{"formula": "VNb2N3", "sg": "P-62m", "xc": "PET-OMAD-S (machine-learned potential)", "formation enthalpy [eV atom⁻¹]": -1.28}
{"formula": "monoclinic InGaAl2S6", "sg": "Pm, no. 6", "xc": "PBEsol", "formation enthalpy [eV atom⁻¹]": -0.80}
{"formula": "monoclinic Zn2Al5", "sg": "C2/m, no. 12", "xc": "MACE-MPA-0 (machine-learned potential)", "formation enthalpy [eV atom⁻¹]": 0.02}
{"formula": "monoclinic W2PtNi", "sg": "C2/m, no. 12", "xc": "RPBE", "remark": "doubtful: it includes the strain energy of another functional's geometry", "formation enthalpy [eV atom⁻¹]": 0.06}
{"formula": "hexagonal W2TaSnS8", "sg": "P-6m2, no. 187", "xc": "LDA", "remark": "doubtful: it includes the strain energy of another functional's geometry", "formation enthalpy [eV atom⁻¹]": -0.80}
{"formula": "Pt2MgCoO4", "sg": "P2/m", "xc": "r2SCAN", "remark": "doubtful: it includes the strain energy of another functional's geometry", "formation enthalpy [eV atom⁻¹]": -1.38}
{"formula": "Sn3GeSe4", "sg": "Cm", "xc": "SevenNet-0 (machine-learned potential)", "remark": "doubtful: it includes the strain energy of another functional's geometry", "formation enthalpy [eV atom⁻¹]": -0.28}
{"formula": "rhombohedral Ni3Ga2VO8", "sg": "R-3m, no. 166", "xc": "PBE+U", "formation enthalpy [eV atom⁻¹]": -1.90}